r²SCAN+rVV10//rev-vdW-DF2 predicts that CH2CH(O)CCH_ads on iridium (100) (remark: the same calculation in rev-vdW-DF2 missed its lab check) has a formation energy (against CH4(g), H2O(g) and H2(g)) of 3.67 eV.